First-principles data

Calculations on SrMgAg2Si2 (space group P-3m1) with hybrid DFT (HSE06) yield a bulk modulus of 64 GPa. Calculations on GaN with DFT (PBEsol) yield a bulk modulus of 188 GPa. Experiment gives it a bulk modulus of 210 GPa (wurtzite, Brillouin scattering).